{"formula": "WPt3", "sg": "P63/mmc", "xc": "r²SCAN", "lowest optical phonon at the zone centre (negative if imaginary) [cm⁻¹]": 70.13}
{"formula": "Bi5SbWO12", "sg": "P1", "case": "+3% equibiaxial strain in (010)", "xc": "GGA-PBEsol", "static permittivity": 48.7}
{"formula": "Ba3SiS5", "sg": "I4/mcm", "measured": "Ba3SiS5 (Pnma): density 4.04 g/cm³ (X-ray diffraction)", "xc": "r²SCAN", "density [g/cm³]": 4.090, "mean distance to the nearest neighbour [Å]": 2.597, "lattice constant a [Å]": 8.498, "lattice constant c [Å]": 13.50, "mean distance from the S site to its first shell of neighbours [Å]": 2.788}
{"formula": "La3HfSc2Ga6", "sg": "Cmmm", "xc": "vdW-DF2", "volume [Å³/atom]": 24.3}
{"formula": "AuMn2Zn", "sg": "I-4m2", "xc": "GGA-PBEsol", "remark": "not the ground state", "density of states within about 0.2 eV of the Fermi level [states/eV per atom]": 0.879, "mean Fermi velocity [10⁵ m/s]": 2.942, "spin polarisation near the Fermi level [%]": -60.91, "shear modulus (Hill average) [GPa]": 47.76, "Young's modulus (Hill average) [GPa]": 127.1, "elastic constant C11 [GPa]": 166.0}
{"formula": "TiW2C2", "sg": "Immm", "xc": "r²SCAN", "lowest optical phonon at the zone centre (negative if imaginary) [cm⁻¹]": 152.5}
{"formula": "Hf2Zr2Al3", "sg": "P6/mmm", "xc": "PET-OMat-S (machine-learned potential)", "lowest optical phonon at the zone centre (negative if imaginary) [cm⁻¹]": 91.96}
{"formula": "Rh2CuSi", "sg": "Fm-3m", "xc": "DFT-LDA", "volume [Å³/atom]": 12.1}
{"formula": "rock salt SnAs", "xc": "DFT-LDA", "density of states within about 0.4 eV of the Fermi level [states/eV per atom]": 0.342}
{"formula": "ScAlN2", "sg": "P3m1", "case": "-1% equibiaxial strain in (11-20)", "xc": "RS-DDH", "calculated smallest direct gap [eV]": 4.661}
{"formula": "Ti3AlC", "sg": "Pm-3m", "xc": "mBEEF", "volume [Å³/atom]": 14.3}
{"formula": "Be3Zn5S5Se3", "sg": "P3m1", "xc": "GGA-PBEsol", "hole mass (harmonic mean over directions) [m_e]": 0.382, "shear modulus (Hill average) [GPa]": 36.50, "Young's modulus (Hill average) [GPa]": 94.58, "elastic constant C11 [GPa]": 123.4, "elastic constant C12 [GPa]": 53.43}
{"formula": "Ag6CuNiIn4", "sg": "Cm", "xc": "HISS", "volume [Å³/atom]": 17.8}
{"formula": "Ni2PdZn3", "sg": "P4/mmm", "xc": "r²SCAN", "energy of formation [eV/atom]": -0.35}
{"formula": "LaAuGa", "sg": "Imm2", "xc": "PET-OMat-S (machine-learned potential)", "energy of formation [eV/atom]": -0.84}
{"formula": "Ba2MgAlBO6", "sg": "R3m", "xc": "GGA-PBEsol", "mean electronic relative permittivity": 3.700, "long-wavelength refractive index (mean over directions)": 1.924}